DFT results

DFT-r2SCAN gives one H substituting for O in amorphous In-Ga-Sn oxide (In:Ga:Sn = 4:1:1) (+1 charge state, H–Ga and H–In bond lengths 1.71 and 1.96 Å, shortest H···O distance 2.75 Å) (remark: a learned potential made the glass; this method's wavenumbers just missed their lab check) a harmonic ν<sub>max</sub> of H of 1553 1/cm and a Bader charge of H of -0.50 e.